Relaxed structures from a DFT study of these cases:
- HfCl4 adsorbed on a full inhibitor layer of octylphosphonic acid (bound by OctPO3H2 → PC8H18O3* + ½ H2; 5.7 per nm²) on bare Ru(0001)
- the reaction HfCl4 → HfCl3* + Cl* at a full inhibitor layer of octylphosphonic acid (bound by OctPO3H2 → PC8H18O3* + ½ H2; 5.7 per nm²) on bare Ru(0001)
- the reaction [C8H18O3P]* + HfCl4 → Cl* + [C8H18O3P]HfCl3* at a full inhibitor layer of octylphosphonic acid (bound by OctPO3H2 → PC8H18O3* + ½ H2; 5.7 per nm²) on bare Ru(0001)
- HfCl4 adsorbed on a full inhibitor layer of octylphosphonic acid (bound by OctPO3H2 → PC8H18O3* + ½ H2; 5.7 per nm²), less one molecule per cell, on bare Ru(0001)

They can include metastable forms and reference structures, such as a clean host or a free molecule. Learned potentials proposed many of the starting structures, and made any amorphous part.

A slab (C64Cl4H144HfO24P8Ru100), relaxed in r2SCAN+rVV10 with the first 50 atoms held:
345
Lattice="13.485 0 0 -6.7425 11.6784 0 0 0 35" pbc="T T F"
Ru 0 1.557 6
Ru 2.697 1.557 6
Ru 5.394 1.557 6
Ru 8.091 1.557 6
Ru 10.788 1.557 6
Ru -1.349 3.893 6
Ru 1.348 3.893 6
Ru 4.045 3.893 6
Ru 6.742 3.893 6
Ru 9.439 3.893 6
Ru -2.697 6.229 6
Ru 0 6.229 6
Ru 2.697 6.229 6
Ru 5.394 6.229 6
Ru 8.091 6.229 6
Ru -4.046 8.564 6
Ru -1.349 8.564 6
Ru 1.348 8.564 6
Ru 4.045 8.564 6
Ru 6.742 8.564 6
Ru -5.394 10.9 6
Ru -2.697 10.9 6
Ru 0 10.9 6
Ru 2.697 10.9 6
Ru 5.394 10.9 6
Ru 1.348 0.779 8.126
Ru 4.045 0.779 8.126
Ru 6.742 0.779 8.126
Ru 9.439 0.779 8.126
Ru 12.136 0.779 8.126
Ru 0 3.114 8.126
Ru 2.697 3.114 8.126
Ru 5.394 3.114 8.126
Ru 8.091 3.114 8.126
Ru 10.788 3.114 8.126
Ru -1.349 5.45 8.126
Ru 1.348 5.45 8.126
Ru 4.045 5.45 8.126
Ru 6.742 5.45 8.126
Ru 9.439 5.45 8.126
Ru -2.697 7.786 8.126
Ru 0 7.786 8.126
Ru 2.697 7.786 8.126
Ru 5.394 7.786 8.126
Ru 8.091 7.786 8.126
Ru -4.046 10.121 8.126
Ru -1.349 10.121 8.126
Ru 1.348 10.121 8.126
Ru 4.045 10.121 8.126
Ru 6.742 10.121 8.126
Ru 0.004 1.547 10.248
Ru -1.358 3.898 10.248
Ru 1.357 3.895 10.241
Ru 5.388 6.232 10.247
Ru -1.362 8.56 10.247
Ru 2.7 1.554 10.255
Ru 5.396 1.561 10.267
Ru 8.106 1.553 10.257
Ru 10.786 1.56 10.269
Ru 4.05 3.889 10.258
Ru 6.742 3.892 10.264
Ru 9.444 3.898 10.268
Ru -2.704 6.227 10.264
Ru -0.006 6.229 10.251
Ru 2.696 6.227 10.262
Ru 8.098 6.227 10.268
Ru -4.046 8.551 10.26
Ru 1.345 8.567 10.257
Ru 4.037 8.567 10.254
Ru 6.741 8.569 10.256
Ru -5.394 10.893 10.259
Ru -2.698 10.9 10.261
Ru 0.007 10.887 10.257
Ru 2.702 10.904 10.265
Ru 5.398 10.89 10.263
Ru 0.014 3.12 12.25
Ru 1.361 0.771 12.287
Ru 4.055 0.788 12.305
Ru 6.767 0.766 12.27
Ru 9.462 0.773 12.33
Ru 12.148 0.772 12.282
Ru 2.693 3.116 12.282
Ru 5.393 3.128 12.322
Ru 8.09 3.1 12.276
Ru 10.814 3.134 12.314
Ru 1.306 5.445 12.278
Ru 6.731 5.449 12.263
Ru -1.365 5.475 12.27
Ru 4.05 5.455 12.292
Ru -2.707 7.758 12.279
Ru -0.03 7.795 12.292
Ru 2.691 7.772 12.297
Ru 5.407 7.801 12.287
Ru 8.088 7.787 12.297
Ru -4.034 10.097 12.299
Ru -1.344 10.113 12.282
Ru 1.396 10.112 12.307
Ru 4.069 10.108 12.277
Ru 6.743 10.112 12.317
Ru 9.433 5.451 12.359
O 8.057 2.937 14.343
O -1.232 10.262 14.345
O 1.439 0.725 14.406
O 4.178 0.774 14.443
O 12.207 0.865 14.421
O 0.053 3.048 14.442
O 2.679 3.185 14.386
O 3.968 5.416 14.441
O 1.006 5.471 14.386
Cl 6.468 7.435 14.42
O 0.05 7.839 14.441
O 1.772 10.025 14.401
O -4.109 10.134 14.445
O 6.737 0.719 14.5
O 9.478 0.718 14.521
O 11.082 3.17 14.467
O 5.233 3.289 14.53
O 2.525 7.443 14.542
O 9.29 5.19 14.569
H 3.186 6.652 14.629
H 6.966 1.666 14.708
H 0.98 2.793 14.694
H 4.782 11.355 14.845
P -1.271 2.304 14.946
P 3.888 3.946 14.926
O 6.922 10.266 14.891
P -1.381 11.652 14.919
P 1.093 6.863 14.97
P -5.202 11.045 15.039
H 6.226 4.265 15.083
H -3.917 8.918 15.084
O 4.229 10.492 15.109
P 2.638 11.021 15.121
P 8.331 4.173 15.186
H -3.056 5.648 15.287
O 6.962 4.875 15.447
H -0.896 8.357 15.411
O -3.886 7.986 15.581
O -2.315 6.079 15.894
Hf 5.752 9.16 16.161
O -1.476 8.448 16.266
P -2.678 7.504 16.384
C -1.184 2.169 16.716
H 9.714 2.946 16.672
C 3.693 3.957 16.713
C -1.374 11.445 16.699
C 8.818 3.554 16.788
H -0.02 6.093 16.814
C 0.93 6.638 16.759
H 1.081 10.775 16.823
C 2.164 10.893 16.849
C -4.905 11.151 16.807
H -0.476 1.364 16.926
H 2.732 4.458 16.861
Cl 4.058 7.719 16.903
H -0.749 10.57 16.881
H -2.381 11.101 16.938
H 1.556 1.613 16.977
H 11.327 1.75 16.981
H 3.509 2.922 16.998
H 7.992 2.868 17.009
H 1.699 5.901 17.001
H -4.127 10.418 17.03
H 5.258 5.42 17.085
H 2.556 9.905 17.11
H 3.193 1.087 17.22
H -1.481 4.244 17.277
H -5.789 10.767 17.308
C 2.158 0.82 17.431
H 6.814 1.176 17.437
H 5.183 1.802 17.426
H 0.16 3.663 17.516
C 5.772 0.904 17.623
C -0.896 3.378 17.602
C 4.764 4.597 17.601
Cl 7.321 8.055 17.58
H 0.278 8.541 17.595
H 8.302 5.453 17.663
H 10.347 0.517 17.796
H 5.552 3.866 17.817
C 0.972 7.734 17.827
C 9.316 0.207 17.935
H 8.706 1.108 17.891
C 8.936 4.591 17.894
H 9.967 4.943 17.921
H 1.967 8.166 17.873
Cl 5.476 10.664 18.024
C -2.978 7.417 18.142
H -3.991 7.048 18.279
H -2.307 6.63 18.5
H 3.426 5.89 18.647
H -3.38 9.497 18.601
C 1.917 0.762 18.936
C 4.163 5.121 18.9
H -1.729 8.992 18.935
C -1.24 2.986 19.037
C -2.774 8.671 18.984
C 5.601 0.457 19.073
H 0.855 0.571 19.125
H 11.171 2.769 19.08
H -0.391 6.793 19.211
C 0.645 7.149 19.197
H -0.637 11.168 19.197
H 4.541 0.251 19.257
H -0.747 2.032 19.263
H 1.827 2.882 19.267
H 7.486 3.81 19.269
C 8.55 4.067 19.269
H 5.906 6.324 19.277
H 2.958 10.259 19.27
C 2.458 11.234 19.311
H -4.299 11.569 19.348
H 3.426 2.194 19.43
H 3.609 4.33 19.413
H 1.266 6.26 19.371
H 9.091 3.136 19.477
H 1.406 11.025 19.534
C 2.37 2.014 19.661
C 5.189 5.723 19.849
H 7.195 1.589 19.963
H 5.641 2.399 20.023
H -1.373 4.941 19.954
C 6.126 1.418 20.128
C -0.895 3.972 20.142
H 8.302 6.01 20.146
H 0.185 4.164 20.153
H 0.275 9.039 20.174
H 10.887 0.487 20.259
H 5.764 4.918 20.324
H 9.909 5.334 20.334
C 0.857 8.124 20.348
C 8.842 5.08 20.363
H 4.108 7.476 20.447
H -4.258 8.162 20.445
C -3.183 8.379 20.423
H 1.907 8.435 20.374
C 9.816 0.355 20.451
H 9.384 1.362 20.493
H -2.686 7.458 20.755
C 4.558 6.597 20.927
H -3.343 10.422 21.084
C 2.204 1.943 21.173
H 1.141 1.856 21.427
H 3.735 6.053 21.411
C -2.866 9.489 21.407
H -1.786 9.682 21.402
C 5.913 0.881 21.538
H 2.676 1.024 21.542
C -1.339 3.431 21.496
H 11.052 3.362 21.512
H 6.385 7.575 21.5
H -0.983 2.398 21.595
H 3.852 3.269 21.573
H 2.288 4.056 21.574
H -0.404 11.548 21.592
H 4.839 0.757 21.724
H -0.593 7.249 21.67
C 0.469 7.528 21.694
H 3.235 10.313 21.718
H 7.406 4.45 21.835
C 8.487 4.617 21.766
H 1.022 6.591 21.844
C 2.874 11.346 21.794
C 2.808 3.142 21.891
H 8.952 3.643 21.965
C 5.552 7.048 21.986
H 1.801 11.27 22.007
H 7.595 1.87 22.437
H 5.992 6.165 22.468
C 6.527 1.729 22.64
H 6.081 2.733 22.63
H 8.5 6.595 22.609
H 4.528 8.838 22.574
C -0.862 4.228 22.701
H 0.231 4.324 22.667
H -1.252 5.252 22.656
H 0.199 9.404 22.721
H 11.395 0.382 22.773
C 8.923 5.609 22.833
H 10.014 5.732 22.783
H -4.4 8.994 22.833
C -3.314 9.154 22.824
C 0.716 8.448 22.881
H 1.785 8.691 22.941
C 10.313 0.356 22.959
H 9.994 1.406 23.013
C 4.944 7.945 23.055
H -2.869 8.197 23.125
C 2.767 3.035 23.409
H 4.097 7.426 23.521
H -3.392 11.18 23.539
H 3.347 2.159 23.72
H 1.737 2.848 23.735
H 6.784 8.905 23.68
H 4.337 4.486 23.778
H 2.709 5.161 23.828
C -2.942 10.223 23.836
H -1.857 10.379 23.804
H 6.761 0.092 23.999
C 6.356 1.111 24.021
H -0.918 2.544 24.03
C -1.271 3.582 24.019
H 11.12 3.524 24.064
C 3.308 4.284 24.092
H -0.813 7.609 24.134
C 5.948 8.356 24.122
H 5.29 1.005 24.24
C 8.531 5.203 24.246
C 0.257 7.843 24.201
H 3.587 10.299 24.221
H 7.438 5.143 24.312
H 0.765 6.882 24.349
C 3.302 11.354 24.295
H 8.898 4.191 24.447
H 2.224 11.36 24.49
H 6.36 7.478 24.626
H 8.103 1.997 24.946
H 5.498 8.996 24.885
C 7.03 1.902 25.131
H 8.696 7.177 25.125
H 6.617 2.911 25.202
H 3.302 4.191 25.18
C -0.743 4.316 25.244
H 0.35 4.358 25.234
H 11.863 0.295 25.301
H -1.107 5.345 25.274
H -3.328 6.205 25.264
C 9.065 6.164 25.298
H -4.44 9.721 25.294
H -0.008 9.703 25.284
C -3.358 9.895 25.263
C 0.511 8.747 25.399
C 10.781 0.326 25.457
H 1.576 8.963 25.508
H 10.498 1.377 25.564
H -2.891 8.95 25.565
H 3.293 0.263 25.976
H 6.902 1.418 26.102
H -1.051 3.824 26.169
H 8.773 5.867 26.307
H 0.163 8.292 26.329
C -2.984 10.991 26.252
H -1.903 11.149 26.27
H 3.823 11.504 26.403
H -3.302 10.746 27.267
